DFT results

We ran rVV10 on lead monoselenide (PbSe) in P6₃/mmc, #194 and found that its density of states N(E) averaged over approximately EF ± 0.2 eV is 0.031 states/eV per atom and its total energy with respect to the NaCl-type structure is 55.81 meV per atom.